| compound | space group | case | functional | calculated E$_{gap}$ [eV] | experiment |
|---|---|---|---|---|---|
| RbKCaSnO$_{4}$ | No. 10 | -1.5% (001) biaxial strain | HISS | 4.84 | - |
| K$_{2}$PbSe$_{2}$O$_{8}$ | No. 166 | - | mBJ | 5.56 | - |
| TaPO5 | P4/nmm | on the lattice of TaSbO5 | DD-r²SCANH+SOC | 5.39 | - |
| RbIrSe2 | R-3m | on the lattice of KIrSe2 | r²SCAN | 1.26 | - |
| TaTiCN | No. 187 | - | HSE | 0.00 | - |
| LiAg$_{2}$Al | No. 225 | lattice parameters set to YAg$_{2}$Al values | HSE | 0.00 | - |
| HfS$_{3}$ | No. 11 | under +1.8% shear between [100] and [010] | HSE06+D3 | 1.88 | unstrained HfS3 (ZrSe3 type, P21/m): optical gap = 2.8 eV (optical absorption) |
| Heusler TiFe$_{2}$Sn | - | under +3.6% shear between [001] and [110] | GGA-PBEsol | 0.00 | - |